Calculations on Cr1 Si4 V1 in P2 with r2SCAN meta-GGA yield a plasma frequency of 1.62 eV, a rms Fermi velocity of 2.12 ×10⁵ m/s, a resistivity times mean free path of 51.8 ×10⁻¹⁶ Ω m², a lowest plasma frequency of 1.24 eV, a highest plasma frequency of 2.16 eV and a resistivity times mean free path along best axis of 47.5 ×10⁻¹⁶ Ω m².

Calculations on Ba2CuRuO6 in I4/mmm with r2SCAN meta-GGA (remark: metallic, and in good metals electrons carry most of the heat) yield a bulk over shear modulus of 2.10, a longitudinal sound speed of 5.53 km/s, a transverse sound speed of 2.98 km/s, a mean sound speed of 3.33 km/s, a Debye temperature of 420 K and a minimum lattice thermal conductivity of 1.1 W/(m K).

With r2SCAN meta-GGA, we obtain for Pt1 Ti1 in Pnma a mean Bader basin volume (Ti) of 9.7 Å³ and a mean Bader basin volume (Pt) of 22.6 Å³.

With HSE06 hybrid DFT, we obtain for Cs2 Nd1 Pr1 S4 in P2/m (remark: 4f levels left out) a calculated band gap of 3.00 eV.